an O vacancy holding one H in amorphous Sn-Zn oxide (Sn:Zn = 1:1) (charge -1, with H bonded to Sn at 1.81 Å, Zn at 2.04 Å, and 2.54 Å from the nearest O) was studied in r²SCAN (remark: a learned potential made the glass; this method's wavenumbers just missed their lab check), where its highest H vibrational frequency in the harmonic approximation equals 1526 1/cm and its Bader atomic charge of H equals -0.44 e.
Within r²SCAN, H interstitial in 3:1:2 (In:Si:Zn) amorphous In-Si-Zn oxide (charge: -1, H–In bonds: 1.79 Å and 2.35 Å, nearest O to H: 2.67 Å) (remark: a learned potential made the glass; this method's wavenumbers just missed their lab check) is found to have a highest H vibrational frequency in the harmonic approximation of 1550 1/cm and a Bader atomic charge of H of -0.41 e.
an H at an O vacancy site in amorphous In Si oxide with In and Si in the atomic ratio 14:1 (charge: -1, H–In bonds: 1.88 Å and 1.97 Å, nearest O to H: 2.54 Å) was studied in r²SCAN (remark: a learned potential made the glass; this method's wavenumbers just missed their lab check), where its highest H vibrational frequency in the harmonic approximation equals 1294 1/cm and its Bader atomic charge of H equals -0.45 e.
H interstitial in 1:2:4 (Ga:Sn:Zn) amorphous Ga-Sn-Zn oxide (charge: -1, H–Sn bonds: 1.73 Å and 2.27 Å, nearest O to H: 2.22 Å) was studied in r²SCAN (remark: a learned potential made the glass; this method's wavenumbers just missed their lab check), where its highest H vibrational frequency in the harmonic approximation equals 1841 1/cm and its Bader atomic charge of H equals -0.40 e.
an O vacancy holding one H in amorphous In-W oxide (In:W = 5:1) (charge -1, with H bonded to In at 1.90 Å, W at 1.96 Å, and 2.46 Å from the nearest O) was studied in r²SCAN (remark: a learned potential made the glass; this method's wavenumbers just missed their lab check), where its highest H vibrational frequency in the harmonic approximation equals 1396 1/cm and its Bader atomic charge of H equals -0.48 e.
amorphous indium silicon oxide (In:Si = 5:1 in atomic ratio) with interstitial hydrogen (charge: -1, H–In bonds: 1.78 Å and 2.33 Å, nearest O to H: 2.50 Å) was studied in r²SCAN (remark: a learned potential made the glass; this method's wavenumbers just missed their lab check), where its highest H vibrational frequency in the harmonic approximation equals 1577 1/cm and its Bader atomic charge of H equals -0.42 e.
Within r²SCAN, an O vacancy holding one H in amorphous In-Ga-Mg oxide (In:Ga:Mg = 1:1:1) (charge -1, with H bonded to Mg at 1.88 Å, In at 1.95 Å, and 2.38 Å from the nearest O) (remark: a learned potential made the glass; this method's wavenumbers just missed their lab check) is found to have a highest H vibrational frequency in the harmonic approximation of 1482 1/cm and a Bader atomic charge of H of -0.65 e.
an O vacancy holding one H in amorphous Al-Sn-Zn oxide (Al:Sn:Zn = 1:2:4) (charge +1, with H bonded to Sn at 1.72 Å, Zn at 2.08 Å, and 2.40 Å from the nearest O) was studied in r²SCAN (remark: a learned potential made the glass; this method's wavenumbers just missed their lab check), where its highest H vibrational frequency in the harmonic approximation equals 1904 1/cm and its Bader atomic charge of H equals -0.38 e.
interstitial H in amorphous In-Hf oxide (In:Hf = 5:1) (charge -1, with H bonded to In at 1.89 Å, In at 2.00 Å, In at 2.26 Å, and 2.49 Å from the nearest O) was studied in r²SCAN (remark: a learned potential made the glass; this method's wavenumbers just missed their lab check), where its highest H vibrational frequency in the harmonic approximation equals 1412 1/cm and its Bader atomic charge of H equals -0.50 e.
Within r²SCAN, interstitial hydrogen in amorphous SnO₂ (total charge -1, r(Sn–H) = 1.72 Å, r(H···O) = 2.32 Å to the nearest O) (remark: a learned potential made the glass; this method's wavenumbers just missed their lab check) is found to have a highest H vibrational frequency in the harmonic approximation of 1858 1/cm and a Bader atomic charge of H of -0.32 e.
amorphous indium titanium oxide (In:Ti = 5:1 in atomic ratio) with interstitial hydrogen (charge: -1, H–In bonds: 1.90 Å and 2.00 Å, nearest O to H: 2.51 Å) was studied in r²SCAN (remark: a learned potential made the glass; this method's wavenumbers just missed their lab check), where its highest H vibrational frequency in the harmonic approximation equals 1422 1/cm and its Bader atomic charge of H equals -0.47 e.